## AcZn2PN4 [I-42m]
PBEsol+SOC results
hole mass (harmonic mean over directions): 0.759 m_e

## CaO₈S₂Sr [#164]
r2SCAN+rVV10 results
hole mass (harmonic mean over directions): 2.736 m_e

## scandium gold fluoride (ScAuF₄) [#123]
DFT (r2SCAN) results
remark: doubtful
hole mass (harmonic mean over directions): 2.420 m_e

## CsF₃Ge [#161]
MVS results
hole mass (harmonic mean over directions): 1.466 m_e

## BeHg2Zn2Te5 [R3m]
DFT-PBEsol results
hole mass (harmonic mean over directions): 0.095 m_e

## sodium scandium telluride (NaScTe₂) [#164]
TASK results
hole mass (harmonic mean over directions): 0.336 m_e

## Se₃Sn₂TeZn₂ [#8]
optPBE-vdW results
hole mass (harmonic mean over directions): 0.685 m_e

## indium zirconium fluoride (In₂ZrF₆) [#12]
DFT-PBEsol results
hole mass (harmonic mean over directions): 0.893 m_e
shear modulus (Hill average): 7.35 GPa
Young's modulus (Hill average): 18.87 GPa
Poisson's ratio (Hill average): 0.283
longitudinal speed of sound in a polycrystal: 2.405 km/s

## Be₂Cd₂SeTe₃ [#38]
TASK results
hole mass (harmonic mean over directions): 0.320 m_e

## cesium calcium tantalum oxide (CsCa₂TaO₅) [#71]
hybrid DFT (HSE06) results
remark: doubtful
hole mass (harmonic mean over directions): 1.728 m_e

## lithium indium gallium telluride (Li₂InGaTe₄) [#82]
DFT-PBEsol results
hole mass (harmonic mean over directions): 0.362 m_e
shear modulus (Hill average): 11.35 GPa
Young's modulus (Hill average): 29.95 GPa
elastic constant C11: 36.69 GPa
elastic constant C12: 19.95 GPa

## NaAgAu2Se2 [C2/m]
DFT (r2SCAN) results
hole mass (harmonic mean over directions): 0.568 m_e

## CdHgSe₂TeZn [#8]
hybrid DFT (HSE06) results
hole mass (harmonic mean over directions): 0.147 m_e
energy of mixing from Cd2HgSe2Te and Zn2HgSe2Te in the P3m1 structure: 0.375 meV/atom

## PdS₄Si [#12]
TASK results
hole mass (harmonic mean over directions): 0.956 m_e

## bismuth yttrium selenide (BiY₃Se₆) [#6]
DFT (LDA) results
remark: doubtful
hole mass (harmonic mean over directions): 1.106 m_e

## AgGeInTe₄ [#82]
MS-B86bl results
hole mass (harmonic mean over directions): 0.262 m_e